HfVP (Pnma), r2SCAN structure, axes b < a < c by r²SCAN => ρλ along the a axis at constant λ 19.9 ×10⁻¹⁶ Ω m², resistivity–mean free path product for transport along b, constant-λ approximation 26.2 ×10⁻¹⁶ Ω m², ρλ along the c axis at constant λ 20.8 ×10⁻¹⁶ Ω m², resistivity times electron mean free path (same λ for all states, from the directional mean of the conductivity) 22.0 ×10⁻¹⁶ Ω m²
amorphous In-Zn oxide (In:Zn = 1:3), Zn atom (bonded to 4 O at 1.87 to 2.09 Å), defect-free, quenched sample 1 by r2SCAN with semicore states (remark: such values missed their lab check; a learned potential made the glass; the sign means little, as η is near 1) => ⁶⁷Zn quadrupole coupling constant (C_Q) 21.4 MHz